monoclinic MoSeTe [#6], biaxial ε∥ = -1%, (001) plane by rev-vdW-DF2 → density of states within about 0.4 eV of the Fermi level 0.325 states/eV per atom, energy relative to the unstrained cell 2.196 meV/atom, mean in-plane stress, positive in tension -1.540 GPa
hexagonal La3CuTiS7 [#173] by r2SCAN meta-GGA (remark: doubtful) → hole mass (harmonic mean over directions) 2.208 m_e
Li5IrO4 [C2/m] by PBEsol+SOC → largest spin moment on one atom 0.502 μB, largest orbital moment on one atom, in size 0.227 μB
orthorhombic ordered Ge1.5Si1.5C [#25], -2.4% uniaxial deformation along [001] by DFT (PBEsol) → density of states within about 0.2 eV of the Fermi level 0.051 states/eV per atom, energy relative to the unstrained cell 4.128 meV/atom, uniaxial stress, positive in tension -3.441 GPa
orthorhombic ordered Hf0.25Zr0.25Ti0.5NbGe [#38], +2% uniaxial deformation along [100] by r2SCAN meta-GGA → volume 18.0 Å³ per atom
hexagonal Al [#191] by SOGGA → density of states within about 0.2 eV of the Fermi level 0.501 states/eV per atom
orthorhombic ordered CsMg0.5Cd0.5Sb0.75As0.25 [#42], at p = 2 GPa by DFT (PBEsol) (remark: doubtful: the gap is so narrow that the bands may be inverted) → hole mass (harmonic mean over directions) 0.357 m_e
orthorhombic Mn5Ni [#38], +2% uniaxial deformation along [010] by r2SCAN meta-GGA → volume 10.4 Å³ per atom
CsAgBr2 [P4/nmm] by DFT (PBEsol) → lattice constant a 5.198 Å, lattice constant c 10.13 Å, density 4.860 g/cm³, mean distance to the nearest neighbour 2.889 Å
Cu5Zn2Al [I4/mmm] by MACE-MPA-0 (machine-learned potential) → shear modulus (Hill average) 39.69 GPa, Young's modulus (Hill average) 107.0 GPa, elastic constant C11 141.5 GPa, elastic constant C12 100.2 GPa, elastic constant C13 110.9 GPa, elastic constant C33 131.1 GPa
orthorhombic ordered Rb0.5K0.5LiCdTe2 [#21] by r2SCAN meta-GGA → formation energy -1.03 eV per atom
tetragonal MnPd2Ga [#139] by DFT-LDA → orbital moment of the most magnetic element 0.043 μB
monoclinic KHCl2 [#11] by r²SCAN+rVV10 (remark: without LO-TO splitting) → highest zone-center phonon 2250 cm⁻¹
monoclinic PNO2F6 [#12], at p = 1 GPa by r²SCAN+D3(BJ) → volume 10.9 Å³ per atom
monoclinic MoAs2 [#12], biaxial ε∥ = +1.2%, (001) plane by SCAN+rVV10 → density of states within about 0.2 eV of the Fermi level 0.359 states/eV per atom
hexagonal Ni7Ge [#187], biaxial ε∥ = +1.2%, (0001) plane by r2SCAN meta-GGA → magnetic moment 0.50 μB per atom
tetragonal Pt4NiCu5 [#123] by r2SCAN meta-GGA → volume 13.0 Å³ per atom
C2H8FN4O4P [Cc], -1.6% uniaxial strain along [001] by r²SCAN+D3(BJ) → calculated smallest direct gap 5.579 eV
stannite-type Cu2ZnGeSe4, +1% uniaxial deformation along [110] by PET-OMAD-S (machine-learned potential) → energy relative to the unstrained cell 0.464 meV/atom, uniaxial stress, positive in tension 0.707 GPa
moganite (SiO2), -1.5% uniaxial deformation along [100] by r2SCAN meta-GGA → lattice constant a 13.60 Å, lattice constant b 4.869 Å, lattice constant c 8.677 Å, density 2.660 g/cm³, mean distance to the nearest neighbour 1.611 Å, shortest distance from O to its first shell of neighbours 1.609 Å; vs observed: unstrained SiO2 (amorphous, fused quartz): density 2200 kg/m³ (298 K)
tetragonal Mg2BeZn2Te5 [#119], -0.8% uniaxial deformation along [110] by DFT (PBEsol) → volume 28.6 Å³ per atom
Mg2V2O7 [C2/m] by SevenNet-0 (machine-learned potential) → bulk modulus 96 GPa
orthorhombic Ga4Al3P2As5 [#44] by PET-MAD-S 1.6 (machine-learned potential) → volume 22.1 Å³ per atom
Zr2Ti2C3 [C2/m], +1.5% shear strain between [001] and [010] by SCAN+rVV10 → density of states within about 0.2 eV of the Fermi level 0.386 states/eV per atom
C2N2Se [Cmce] by r²SCAN+D3(BJ) (remark: doubtful) → lattice constant c 12.77 Å
orthorhombic C8O4S2 [#29] by r²SCAN+D3(BJ) → hole mass (harmonic mean over directions) 2.531 m_e
monoclinic ordered TiSe0.75S0.25 [#5], lattice parameters set to Zr4Se3S values by PET-OMat-S (machine-learned potential) → bulk modulus 55 GPa
orthorhombic ordered Zr0.75Ti0.25Se2 [#65], +1.5% uniaxial deformation along [010] by PET-OMat-S (machine-learned potential) → volume 26.3 Å³ per atom
CrB-type TaB by r2SCAN meta-GGA → density of states within about 0.2 eV of the Fermi level 0.202 states/eV per atom, mean Fermi velocity 6.761 10⁵ m/s
tetragonal ordered Hf0.5Zr0.5IrCoIn [#115] by HSE06 hybrid DFT → magnetic moment 0.25 μB per atom
Ga4Al4P5As3 [Pmm2], at 4 GPa by PBEsol+D3(BJ) → onset of strong absorption (10 per μm) 2.785 eV, reflectance at 589 nm 32.46 %, refractive index at 589 nm 3.647, extinction coefficient at 589 nm 0.063, refractive index at 193 nm 1.327, extinction coefficient at 193 nm 2.855
hexagonal Pt5Au [#189] by EAM (force field) → bulk modulus 256 GPa